r2SCAN+rVV10 predicts that C10H6Br2Cl2CuF2N2 (P2_1/c, monoclinic) has a site moments (Cu) of 0.58 μB, a site moments (N) of 0.05 μB and a site moments (Cl) of 0.09 μB. r²SCAN predicts that V2FePd5 (Pbam) has a site moments (V) of 1.92 μB and a site moments (Fe) of -3.23 μB. r²SCAN predicts that ScMnPd2 (Fm-3m, cubic) has a site moments (Sc) of -0.04 μB, a site moments (Mn) of 4.24 μB and a site moments (Pd) of 0.14 μB. r²SCAN predicts that CuCo2FeCr8S16 (R3m) has a site moments (Cu) of -0.09 μB and a site moments (Fe) of -3.46 μB. r2SCAN+rVV10 gives Mn3Cr3Te8 (R-3m, rhombohedral) a site moments (Cr) of 3.29 μB. r2SCAN+U gives MnVSbO6 (Pbcn, orthorhombic) a site moments (Mn) of 4.14 μB and a site moments (V) of 0.21 μB. r²SCAN gives Ta2FeRu (Fm-3m, cubic) a site moments (Ta) of -0.11 μB, a site moments (Fe) of 2.00 μB and a site moments (Ru) of 0.16 μB. r²SCAN gives Rb3Pd2O4 (Cmcm) a site moments (O) of 0.12 μB. r2SCAN+rVV10 gives BaYbPBr (R3m) a site moments (Yb) of 0.09 μB. r2SCAN+rVV10 gives C14H10CuO4 (P2_1/c, monoclinic) a site moments (Cu) of 0.68 μB. r²SCAN gives ZrNb3Co8 (P3m1) a site moments (Zr) of -0.31 μB. r2SCAN+rVV10 gives Rb2U2NpS6 (C2/m, monoclinic) a site moments (U) of 2.29 μB and a site moments (Np) of 3.58 μB. r²SCAN predicts that Fe2Rh4InGa (P4/mmm, tetragonal) has a site moments (Rh) of 0.59 μB. r²SCAN gives NiPd8Pt2 (C2/m, monoclinic) a site moments (Ni) of 1.29 μB and a site moments (Pt) of 0.33 μB. r2SCAN+rVV10 gives K3Pu3TeS8 (R-3m) a site moments (Pu) of 4.73 μB and a site moments (Te) of 0.04 μB. r²SCAN gives Ti4MnRh5 (P4/mmm, tetragonal) a site moments (Mn) of 4.07 μB. r²SCAN predicts that V3MnIr4 (Cmmm, orthorhombic) has a site moments (Mn) of 3.27 μB. r2SCAN+rVV10 gives Cs3LiPu2Cl9 (P-3m1, trigonal) a site moments (Pu) of 5.03 μB. r2SCAN+rVV10 gives U3TiSb5 (P6_3/mcm, hexagonal) a site moments (U) of 2.49 μB and a site moments (Ti) of 0.31 μB. r2SCAN+U+rVV10 predicts that KMnVBr6 (C2/c, monoclinic) has a site moments (Mn) of 4.55 μB and a site moments (V) of 1.86 μB. r2SCAN+U gives Cs2PuV3F12 (C2/m) a site moments (Pu) of 4.40 μB. r²SCAN predicts that Ni6RuGa (Fmmm, orthorhombic) has a site moments (Ru) of 1.02 μB and a site moments (Ga) of -0.04 μB. r2SCAN+U predicts that LiNiSnO4 (Imma, orthorhombic) has a site moments (Ni) of 1.02 μB. r²SCAN predicts that AgB2S4O16 (P-1, triclinic) has a site moments (Ag) of 0.54 μB. r²SCAN gives NbVCrFe (F-43m, cubic) a site moments (Nb) of -0.52 μB, a site moments (V) of -1.64 μB, a site moments (Cr) of 1.61 μB and a site moments (Fe) of 2.27 μB. r²SCAN predicts that In2Ir2O7 (Fd-3m, cubic) has a site moments (Ir) of 0.47 μB. r2SCAN+rVV10 predicts that KNaPuCl6 (P-31c, trigonal) has a site moments (Pu) of 3.85 μB. r2SCAN+rVV10 predicts that KPuGeS3 (P2_1/m, monoclinic) has a site moments (Pu) of 4.70 μB. r2SCAN+U+rVV10 gives Tl2Ni(H2P2O7)2·2H2O (P-1) a site moments (Ni) of 1.74 μB. r²SCAN predicts that K6NpO6 (R-3, rhombohedral) has a site moments (Np) of 1.06 μB and a site moments (O) of -0.05 μB. r²SCAN predicts that NaLi3U2Se6 (C2/m, monoclinic) has a site moments (U) of 1.97 μB. r²SCAN gives YMn4B (P6/mmm, hexagonal) a site moments (B) of -0.26 μB.